DFT results

crystal, symmetry, system, functional, remark, result
AgCu4Zn8, C2/m, -, GGA-PBEsol, -, average DOS within approximately ±0.4 eV of the Fermi level 0.204 states/eV per atom
CaZnO2, P3_121, "(10-10) slab, 15.7 Å thick film", GGA-PBEsol, -, surface formation energy 0.98 J/m²
MnFe2Si, Fm-3m, "Ti substituting for Fe, 1 in 16", GGA-PBEsol, -, average DOS within approximately ±0.4 eV of the Fermi level 0.894 states/eV per atom; spin polarization near the Fermi level 61.03 %; total spin moment m_s of the cell 25.36 Bohr magnetons; largest single-site spin moment (m_max) 2.397 Bohr magnetons
YGaI4, C2/m, -, HSE, -, computed largest E_g near the Fermi energy 1.824 eV; computed E_LUMO − E_HOMO 1.824 eV
ordered Ta0.875Nb0.125, I4/mmm, "(100) slab, 11.6 Å thick film", vdW-DF2, doubtful: it includes the strain energy of another functional's geometry, surface formation energy 1.99 J/m²
Y4CS3, I4/mmm, -, PET-OMat-S (machine-learned potential), -, heat of formation -1.67 eV per atom
Cs2TlCl5, I4mm, "(100) surface, 7.7 Å film", HISS+SOC, -, computed E_g (direct) 4.309 eV
CuAgGe2P2S2, Pm, -, r2SCAN+SOC, -, average DOS within approximately ±0.4 eV of the Fermi level 0.102 states/eV per atom
CuSn2As3, Cc, "(010) slab, 18.7 Å thick film", optPBE-vdW, doubtful: it includes the strain energy of another functional's geometry, surface formation energy 0.68 J/m²
TiRh2Al3, -, "(110) film, about 8 Å thick (on the ordered crystal's own axes), with Co for the outermost Al", r²SCAN, doubtful, work function φ 4.41 eV
AgCu2, I4/mmm, "(101) slab, 10.6 Å thick film", GGA-PBEsol, -, surface formation energy 1.49 J/m²
ordered Sn0.5Ge0.5, Cm, "Bi_Ge (site 4 of 4), 1 of 16 replaced", r2SCAN+SOC, -, average DOS within approximately ±0.4 eV of the Fermi level 0.200 states/eV per atom
WCr5, P-1, -, GGA-PBEsol, -, mean atomic volume 12.0 A^3/atom
La2FePdO6, R-3, "(11-20) slab, 11.3 Å thick film", HISS, not the ground state, largest single-site spin moment (m_max) 4.046 Bohr magnetons
InSn2Br5, Fmmm, "Pb_In, 1 of 4 replaced", GGA-PBEsol, -, ΔE_sub 0.93 eV
Nb4Co5NiAl2, Amm2, -, r²SCAN, -, theoretical density 8.256 g cm⁻³; ⟨d_NN⟩ 2.476 angstrom; a-axis length 7.601 angstrom; b-axis length 4.893 angstrom; c 8.426 angstrom; avg. distance from Co to its 12 NNs 2.609 angstrom
V3Ru5, Pbam, "(100) slab, 13.0 Å thick film", r²SCAN, -, surface formation energy 3.19 J/m²
InBi2Te4, R-3m, "2D form, 1-layer", HSE06+D3(BJ), -, work function φ 4.78 eV
ZrAgCu, P-6m2, -, HSE, -, average DOS within approximately ±0.4 eV of the Fermi level 0.546 states/eV per atom
TlAsTe2, R3m, "(11-20) surface, 6.2 Å film", HSE, -, ⟨d_NN⟩ 2.741 angstrom; vertical distance between the film's topmost and bottommost nuclei 4.706 angstrom; minimum atomic pair distance r_min 2.525 angstrom
Ba2PtCuSb2, P-6m2, "neutral V_Sb (next to 3 Cu), 24 atoms per supercell", r2SCAN+SOC, -, average DOS within approximately ±0.4 eV of the Fermi level 0.339 states/eV per atom
Au3AgSn3, R-3, "(10-11) slab, 12.9 Å thick film", LDA, -, average DOS within approximately ±0.2 eV of the Fermi level 0.423 states/eV per atom
ordered In0.6Ga0.4Te, I4/mmm, "(100) slab, 8.6 Å thick film", GGA-PBEsol, doubtful, average DOS within approximately ±0.2 eV of the Fermi level 0.384 states/eV per atom
Zr6O3N, R3, -, BLYP, doubtful: it includes the strain energy of another functional's geometry, heat of formation -2.05 eV per atom